crystal, space group, theory, result
Li₆Ti₂O₇, "P1̄, No. 2", r²SCAN, calculated band gap 3.66 eV
TiFe₄Si₃, "P4/mmm, No. 123", r²SCAN, shortest Fe–Si distance 2.37 Å; shortest Ti–Fe distance 2.43 Å
Sc₆MnSn₂, "P6̄2m, No. 189", r²SCAN, average volume per atom 23.0 A^3/atom
Pd₈Ge₂Te, "C2/m, No. 12", r²SCAN, bulk modulus K 141 GPa
Hf₄O, "Cmce, No. 64", r²SCAN, formation energy per atom -1.18 eV atom⁻¹
RbNa₂BN₂, "I4/mmm, No. 139", r2SCAN + spin-orbit coupling, Eg (r2SCAN+SOC) 2.58 eV
HfIrPd₂, "P4/mmm, No. 123", r²SCAN, shortest Hf–Ir distance 2.78 Å; shortest Pd–Pd distance 2.78 Å
Cd₃Mn₅Cl₁₆, "Cm, No. 8", r2SCAN+U, total magnetic moment per atom 0.21 Bohr magnetons per atom
northupite (Na₃Mg(CO₃)₂Cl), -, HSE, calculated band gap 6.05 eV
Y₄C₂F, "Imma, No. 74", r²SCAN, average interband contribution to Im(ε) in the 800–2500 nm range 8.3
Ti₃Ir₂CuGaAl₂, "Amm2, No. 38", r²SCAN, average Bader volume of Ti 9.9 Å^3; average Bader volume of Ir 25.6 Å^3; average Bader volume of Cu 20.4 Å^3; average Bader volume of Ga 15.3 Å^3; average Bader volume of Al 8.3 Å^3
MnSnTeO₆, "P3̄1c, No. 163", r2SCAN+U, valence-band separation Ev1 − Ev2 within the VBM spin channel 0.00 eV